Computed values

r2SCAN ΔSCF run on amorphous InGaZnO4 (cooled at 3 K/ps), O atom (neighbours Ga at 1.97 Å (which has 5 O), Zn at 2.01 Å (4 O), Zn at 2.09 Å (4 O), In at 2.25 Å (5 O); 2.48 Å from the defect) at an O vacancy holding one H (charge +1; as H on metal; the missing O was bonded to 1 In, 1 Ga and 2 Zn; nearest metals Zn at 1.7 Å, Zn at 1.8 Å, Ga at 2.1 Å, In at 3.0 Å and Zn at 3.2 Å) (remark: not checked against measurements; a learned potential made the glass; includes a lasting rearrangement of the glass; without the cell's charged background, about 0.2 eV higher per unit of positive charge) finished: oxygen 1s core-level binding energy minus its mean value in the film without defects = 0.01 eV